Computed values

NF₃ adsorption complex on hydroxylated rutile SnO₂(110) (4.7 terminal OH/nm², 4.7 bridging OH/nm²), adsorbed as the whole molecule, 0.78 per square nanometre | r2SCAN+rVV10 | shortest nonbonded distance from adsorbate N to surface O: 2.88 Å | largest change in F-N bond length on adsorption: 0.009 Å
atomic N adsorbed on hydroxylated α-Al2O3(0001), with 15.3 bridging OH per nm², adsorbate loading of 0.73 per nm² | r2SCAN+rVV10 (remark: at best metastable, as a reacted form is lower in r2SCAN+rVV10) | shortest nonbonded distance from adsorbate N to surface O: 2.96 Å